C14 Laves phase NbFe2: theory against experiment

### Lattice constant a
| source | value | notes |
|---|---|---|
| rev-vdW-DF2 | 4.732 Å | calculated |
| PBE+D3 | 4.721 Å | calculated |
| PBEsol | 4.705 Å | calculated |
| PBE | 4.793 Å | calculated |
| BLYP | 4.848 Å | calculated |
| r2SCAN | 4.884 Å | calculated |
| LDA | 4.667 Å | calculated |
| HSEsol | 4.904 Å | calculated |
| HSE06 | 4.957 Å | calculated |
| LAK | 4.994 Å | calculated |
| revPBE | 4.822 Å | calculated |
| AM05 | 4.699 Å | calculated |
| MS2 | 4.778 Å | calculated |
| PBE0 | 4.961 Å | calculated |
| expt. | 4.831 Å | C14, 298 K |
| expt. | 4.83 Å | C14 (MgZn2 type) |
| expt. | 4.838 Å | C14 Laves, powder XRD |

### Lattice constant c
| source | value | notes |
|---|---|---|
| optB86b-vdW | 7.799 Å | calculated |
| LDA | 7.636 Å | calculated |
| rev-vdW-DF2 | 7.798 Å | calculated |
| PBE0 | 8.056 Å | calculated |
| vdW-DF-cx | 7.766 Å | calculated |
| BLYP | 8.02 Å | calculated |
| r2SCAN+D3 | 7.914 Å | calculated |
| HSE06 | 8.074 Å | calculated |
| revTPSS | 7.829 Å | calculated |
| HSE06+D3 | 7.959 Å | calculated |
| r2SCANh | 7.997 Å | calculated |
| PBEsol | 7.738 Å | calculated |
| r2SCAN+D4 | 7.937 Å | calculated |
| PBE | 7.846 Å | calculated |
| expt. | 7.87 Å | MgZn2 type (C14) |
| expt. | 7.885 Å | MgZn2 type, X-ray diffraction |

### Formation energy
| source | value | notes |
|---|---|---|
| PET-OMATPES (a learned potential that was trained on r2SCAN), at its own relaxed structure and not DFT's | 0.014 eV/atom | calculated |
| r2SCAN0 | 0.005 eV/atom | calculated |
| HSE06 | 0.036 eV/atom | calculated |
| B3LYP | 0.034 eV/atom | calculated |
| PET-OMat (a learned potential that was trained on PBE), at its own relaxed structure and not DFT's | -0.134 eV/atom | calculated |
| r2SCAN | -0.024 eV/atom | calculated |
| LDA | -0.172 eV/atom | calculated |
| PBE | -0.155 eV/atom | calculated |
| HSE06+D3 | 0.061 eV/atom | calculated |
| PBE0 | 0.023 eV/atom | calculated |
| LAK | 0.023 eV/atom | calculated |
| r2SCAN-L | -0.117 eV/atom | calculated |
| SevenNet-l3i5 (machine-learned potential) | -0.182 eV/atom | calculated |
| PBEsol | -0.183 eV/atom | calculated |
| expt. | -11.1 kcal/mol, or -0.16 eV/atom | formation enthalpy, 298 K |
| expt. | -61.4 kJ/mol, or -0.212 eV/atom | formation enthalpy, C14 |